## a-In-Ga-O (cation ratio In:Ga = 1:5), O atom (bonded to 1 In and 2 Ga; 2.82 Å from the defect) at interstitial H (charge +1; as a hydroxyl; nearest metals Ga at 2.4 Å, Ga at 2.5 Å, Ga at 2.9 Å, In at 3.0 Å and Ga at 3.1 Å)
HSE06 on r²SCAN geometries results
remark: such values missed their lab check; a learned potential made the glass; includes a lasting rearrangement of the glass
quadrupole coupling C_Q of ¹⁷O: 4.26 MHz

## alpha-quartz GeO2, yttrium replacing germanium, total magnetic moment 1 μB for q = +2 and 2 μB for q = +1
HISS results
remark: it has rearranged away from the named sites; the same atoms are lower as another defect; the spin is unsure; may be a broken-symmetry spin state
mass-weighted displacement ΔQ between the charge states (+2/+1): 3.26 amu^½ Å
largest displacement of an atom between the charge states (+2/+1): 0.27 Å

## H3O⁺-mediated Ge–O bond hydrolysis in Ge(OH)–OGeOH (GeO cluster model) in aqueous solution, 3 additional explicit water molecules, 1 M etchant, associative mechanism
LC-ωPBE-D3(BJ)/SMD//B3LYP-D4 results
remark: this method missed its lab check
Gibbs energy of the reactant complex relative to the separated reactants (25 °C): 23.4 kJ/mol
Gibbs energy of the first transition state relative to the separated reactants (Ge-O forms, 25 °C): 29.3 kJ/mol
Gibbs energy of the first intermediate relative to the separated reactants (adduct, 25 °C): -1.3 kJ/mol
Gibbs energy of the second transition state relative to the separated reactants (H transfer, 25 °C): 4.6 kJ/mol
Gibbs energy of the second intermediate relative to the separated reactants (adduct, 25 °C): -8.9 kJ/mol
Gibbs energy of the third intermediate relative to the separated reactants (adduct, 25 °C): 18.3 kJ/mol

## wurtzite AlN [P63mc], C on N's site next to C on N's site, charge +3, spin 1/2, about Cs symmetry, nucleus: Al with 3 N at 1.81 to 2.19 Å, 2 C at 1.93 to 2.24 Å and 2 Al at 2.61 Å, 2.24 Å from the atom with the most spin
PBEsol on HSE06 geometries results
net spin on the atom (in its Voronoi cell): 0.104 electrons

## an O vacancy with added F near the interface of Al2O3 on Al0.25Ga0.75N(0001), 1.1 Å into the amorphous Al2O3 from interface 2, the N face, (000-1), of Al0.25Ga0.75N against Al2O3
r2SCAN results
remark: one site in one model; a nearby site is lower; a lower state of another sort isn't counted; a lower structure may be missing; not checked against measurements
binding energy (positive if bound) relative to interstitial F 5.2 Å into the amorphous Al2O3 (Fermi level at the VBM of Al0.25Ga0.75N): 3.46 eV

## IrSi [Pnma, no. 62], silicon vacancy hopping, self-diffusion, cell setting with b < a < c, chemical potentials bounded by the elemental phases or spontaneous vacancy formation, competing compounds not considered
r2SCAN results
remark: this method missed its lab check; diffusion in real samples may be far faster
activation energy of diffusion with equilibrium vacancies (Ir-rich): 3.24 eV
activation energy of diffusion with equilibrium vacancies (Si-rich): 4.71 eV

## the gas-phase ion-pair formation e⁻ + NbCl4(NCO) → NbCl4⁺ + NCO⁻ + e⁻
CCSD(T)//ωB97X-D3(BJ) results
remark: not checked against measurements; some of this molecule's thresholds have a large triples correction
thermochemical threshold energy at 0 K: 7.38 eV

## bare Co(0001), Si atom (in C3H9Si; bonded to 3 C, and to 3 Co of the surface) of the adsorbed product of the step SiHMe3 → SiMe3* + H*, coverage 1.19 per nm²
PBEsol ΔSCF on r²SCAN+rVV10 geometries results
remark: its lab check passed, but had no case like this; the product may have lower forms
core-level Si 2p3/2 binding energy (from the Fermi level, calibrated to one measured line): 99.52 eV

## film of Al2O3 on SiO2-covered Si(001), Si dangling bond (backed by two Si and one O) (charge +1; 1.0 Å into the Si from the Si/SiO2 interface at the channel's upper face; nearest its centre are Si at 0.0 Å, O at 1.6 Å and Si at 2.3 Å) in a stack
PBEsol on HSE06 geometries results
remark: atoms' shifts narrowly missed their lab check; one small model of the interface
initial-state Si 2p binding-energy shift caused by the defect (one atom 4.0 Å from the defect's centre, the higher in value of 2 sorts there): 0.43 eV
initial-state O 1s binding-energy shift caused by the defect (one atom 4.1 Å from the defect's centre): 0.40 eV

## gaseous TeH(OMe), name: hydrido(methoxo)tellurium
binary-encounter-Bethe (BEB) theory on G0W0 levels//ωB97X-D3(BJ) results
remark: this method missed its lab check
peak total electron-impact ionization cross section: 10.5 Å²

## a single Sn adatom on bare RuAl(110)
rev-vdW-DF2 results
remark: the same calculation in r2SCAN+rVV10 missed its lab check on metal adatoms
adsorption energy from the free atom (negative if bound): -4.464 eV

## zircon-type HfSiO4, aluminum replacing silicon paired with fluorine replacing oxygen, charge -1, spin 1/2, about Cs symmetry, nucleus: Si with 4 O at 1.60 to 1.63 Å, 3.6 Å from the atom with the most spin
HSE06 results
remark: this charge is never the stable one; the isotropic part lacks core polarization
principal ²⁹Si hyperfine value (smallest in size): 0.13 MHz
principal ²⁹Si hyperfine value (middle in size): 0.91 MHz
principal ²⁹Si hyperfine value (largest in size): -2.76 MHz

## Si, substitutional indium atom paired with a substitutional tellurium atom, charge 0, spin 1/2, about C3v symmetry, nucleus: Si with 4 Si at 2.35 to 2.36 Å, 3.63 Å from the atom with the most spin, mean of 6 alike
DD-PBE0 on HSE06 geometries results
remark: the cell is far too small for this state
net spin on the atom (in its Voronoi cell): 0.011 electrons

## monoclinic HfO2 [P2_1/c, no. 14], magnesium replacing hafnium paired with tungsten replacing hafnium, charge -2, spin 1, about C1 symmetry, nucleus: Mg with 6 O at 2.03 to 2.25 Å, part of the defect, 3.16 Å from the atom with the most spin
HSE06 results
remark: the isotropic part lacks core polarization
principal ²⁵Mg hyperfine value (smallest in size): -0.78 MHz
principal ²⁵Mg hyperfine value (middle in size): -0.79 MHz
principal ²⁵Mg hyperfine value (largest in size): -1.22 MHz

## (101)-oriented alpha-cristobalite SiO2 with 4.9 Q3 Si-OH surface sites per nm², band of the Si-O stretch of OH bonded to Si (mixed with the rock of CH3 bonded to C; motion of the slab's own bonds; the higher in wavenumber of 2 such; 2 modes per cell) at the reacting site after the step O-SiMe3* + ZnEt2 → O-ZnEt* + SiMe3Et (earlier: SiMe3(NMe2) binds at O-H and loses NMe2 as HNMe2), supercell cross-section 1.6 nm²
PBEsol results
remark: such values missed their lab check in r2SCAN+rVV10; the product may have lower forms
harmonic wavenumber (intensity-weighted mean): 915 cm-1

## aqueous [Fe(C6H6NO6)(H2O)2], distorted octahedral, sextet, ligand bound by 1 amine N and 3 carboxyl O; ligand, in any protonation state: nitrilotriacetate
B3LYP-D4/C-PCM with no outer waters results
O-H bond length of the most positive H: 0.973 Å
zero-point energy: 475.7 kJ/mol
coordination number of Fe: 6

## polar orthorhombic (Pca2_1) Hf0.5Zr0.5O2, Mg on 3.12% of cation sites, compensating O vacancies on 1.56% of O sites, uncompensated O vacancies on 1.56% of O sites, zero pressure, single Zr16Hf15MgO62 SQS realization, uniform (no nucleation or domain walls) switching through the tetragonal phase
r²SCAN+rVV10 results
remark: this method missed its lab check; real films switch at far lower fields
intrinsic coercive field from the path's steepest slope (forward): 9.6 MV/cm
intrinsic coercive field from the path's steepest slope (backward): 10.8 MV/cm

## clean wz-ZnO(10-10) surface, ordered monolayer of the carboxylic acid C13H10O2 (R-COOH → RCOO* + H*, R = biphenyl-4-yl, H* on a surface anion), 2-molecule cell, 3.98 molecules/nm²
optB88-vdW on rev-vdW-DF2 geometries results
remark: not checked against measurements
reaction energy per molecule (from the uncoated surface and the gas, negative if favourable): -3.12 eV

## sapphire (Al2O3), nitrogen replacing oxygen paired with a missing oxygen atom, total magnetic moment 1 μB for q = 0 and 0 μB for q = -1
HISS results
mass-weighted displacement ΔQ between the charge states (0/-1): 2.06 amu^½ Å
largest displacement of an atom between the charge states (0/-1): 0.24 Å

## amorphous Si3N4 with 4.3 F and 4.3 NH per nm², etch step (*N)2(*NH)SiF + CHF3(g) → (*N)2SiF2 + *NH(CHF2) (CHF3 breaking the Si-N back bond (to *NH)), at the Si that starts bonded to F at 1.59, N at 1.69, N at 1.80 and N at 1.84 Å, whose 1.69 Å bond breaks, 1.16 nm² cell
RPBE//r²SCAN+rVV10 results
remark: not checked against measurements; one patch of a glass that a learned potential made; one site of one small amorphous model; other bonds change too; the surface is metastable, as it has a lower form
reaction energy (from the separated reactants to the product, at the best site found): 2.44 eV

## third transition state in the aqueous cleavage of the Si-H bond of SiF3-H by water (helped by NH3), 3 further explicit waters, etchant at 1 mol/L, associative path; at this point: Si-H breaks and 3 H transfers
ωB97M-V/SMD//B3LYP-D4 results
Si-H Wiberg bond order (bond to the leaving group): 0.43
intrinsic atomic orbital charge on the central Si: 1.83 e
intrinsic atomic orbital charge on the leaving H: -0.28 e

## tetragonal TiSrO3, ruthenium replacing titanium, charge 0, spin 1, about C1 symmetry, nucleus: O with 1 Ti at 1.92 Å, 1 Ru at 1.99 Å and 2 Sr at 2.66 Å, 1.99 Å from the atom with the most spin
HSE06 results
remark: some of the distortion may be the host's own
isotropic ¹⁷O hyperfine coupling a: -0.11 MHz
axial ¹⁷O hyperfine coupling b (A∥ = a + 2b): -3.45 MHz
quadrupole coupling eQVzz/h of ¹⁷O: -4.17 MHz
field-gradient asymmetry η: 0.24
net spin on the atom (in its Voronoi cell): 0.035 electrons
net p spin on the atom (in its PAW sphere): 0.021 electrons

## Cl substituting for Al at the metastable form of the coincidence interface of Al-terminated θ-CuAl2(001) with N-terminated WC-type TaN(0001), substituting on the most compressed Al site, one solute atom per 1.08 nm², matched at 3:15 surface cells, rotated by 15°, TaN strained by 0.1% and -3.7%
r2SCAN results
remark: not checked against measurements; an idealized interface, with no sites tried inside the TaN; the clean interface may be only metastable; may depend strongly on the coverage; a lower structure may exist; the solute relaxes over 1 Å off that site
segregation energy from a substitutional site in bulk CuAl2 (negative if bound): 0.56 eV

## amorphous In-Ga-Zn-O (In:Ga:Zn = 1:1:2), O atom (bonded to 1 Ga and 3 Zn; 2.86 Å from the defect) at interstitial H (charge -1; as a hydroxyl; nearest metals Ga at 2.3 Å, Zn at 2.4 Å, In at 3.0 Å, Ga at 3.1 Å and In at 3.1 Å)
r2SCAN results
remark: such values missed their lab check; a learned potential made the glass; it may ionize in a larger cell; metals trap two of the electrons, and in HSE06 such forms are almost never as stable as charge +1
quadrupole coupling C_Q of ¹⁷O: -2.84 MHz
field-gradient asymmetry η: 0.87